tetragonal GeTe2 (space group I-42d)
functional: r2SCAN+rVV10
particle elongation (Gibbs–Wulff construction): 1
flatness of the equilibrium crystal habit: 1.02
Wulff area fraction of the main facet family: 89 %
Wulff-averaged surface energy: 0.34 J/m²
formation energy of a 5 nm nanoparticle: 0.077 eV/atom
equilibrium morphology sphericity: 0.88

hexagonal Sc2Ir12Si7 (space group P-6)
functional: r2SCAN
particle elongation (Gibbs–Wulff construction): 1
flatness of the equilibrium crystal habit: 1.068
Wulff-averaged surface energy: 2.23 J/m²
formation energy of a 5 nm nanoparticle: -0.594 eV/atom
equilibrium morphology sphericity: 0.95

rhombohedral Ho3ScO6 (space group R-3)
functional: r2SCAN
particle elongation (Gibbs–Wulff construction): 1
flatness of the equilibrium crystal habit: 1.06
Wulff area fraction of the main facet family: 26 %
Wulff-averaged surface energy: 1.47 J/m²
formation energy of a 5 nm nanoparticle: -3.767 eV/atom
equilibrium morphology sphericity: 0.935

tetragonal GaGe2Bi (space group I-42d)
functional: r2SCAN+rVV10
particle elongation (Gibbs–Wulff construction): 1
flatness of the equilibrium crystal habit: 1.003
Wulff-averaged surface energy: 0.71 J/m²
formation energy of a 5 nm nanoparticle: 0.262 eV/atom
equilibrium morphology sphericity: 0.94

Mo2Ga2C (space group P63/mmc)
functional: r2SCAN
particle elongation (Gibbs–Wulff construction): 1.26
flatness of the equilibrium crystal habit: 1
Wulff area fraction of the main facet family: 43 %
Wulff-averaged surface energy: 1.74 J/m²
formation energy of a 5 nm nanoparticle: 0.057 eV/atom
equilibrium morphology sphericity: 0.90

monoclinic Y2O2(O2) (space group C2/m)
functional: r2SCAN
particle elongation (Gibbs–Wulff construction): 1.138
flatness of the equilibrium crystal habit: 1
Wulff area fraction of the main facet family: 58 %
Wulff-averaged surface energy: 1.02 J/m²
formation energy of a 5 nm nanoparticle: -3.113 eV/atom
equilibrium morphology sphericity: 0.84

monoclinic ZnGeO3 (space group C2/c)
functional: r2SCAN
remark: with most of the surface rearranged
particle elongation (Gibbs–Wulff construction): 1.28
flatness of the equilibrium crystal habit: 1.35
Wulff area fraction of the main facet family: 42 %
Wulff-averaged surface energy: 0.91 J/m²
formation energy of a 5 nm nanoparticle: -1.651 eV/atom
equilibrium morphology sphericity: 0.878

orthorhombic Y3C (space group Immm)
functional: r2SCAN+D4
particle elongation (Gibbs–Wulff construction): 1.06
flatness of the equilibrium crystal habit: 1.09
Wulff area fraction of the main facet family: 30 %
Wulff-averaged surface energy: 1.02 J/m²
formation energy of a 5 nm nanoparticle: -0.051 eV/atom
equilibrium morphology sphericity: 0.91